YbTh [Pm-3m]; r²SCAN+rVV10; magnetic moment 0.00 μ_B/atom